Simulation summary

Crystal & Case & Functional & Remark & Reaction energy of ligand uptake [eV] \\
\hline
α-AlF$_{3}$(01-12) decorated with a single added AlF$_{3}$ unit & reaction Al* + pyridine(g) → Al(py)* (py = pyridine) at the added Al atom (originally bonded to 5 F), 1.92 nm² cell & r2SCAN+rVV10 & not checked against measurements; a state may be metastable & -1.41 \\